{"formula": "Ru(0001), with a quarter layer of O in hcp hollows (2×2)", "case": "surface Ru atom (bonded to H and 9 Ru; 1.2 Å below the adsorbate-free surface's top heavy atom; one of 2 alike) beside intact adsorbed trisilylamine, coverage 0.99 per nm²", "xc": "r2SCAN+rVV10", "remark": "at best metastable, as a reacted form is lower", "d(Ru–H) [angstrom]": 1.81, "smallest bond length d(Ru–Ru) [angstrom]": 2.59, "length of the longest ruthenium–ruthenium bond [angstrom]": 2.73}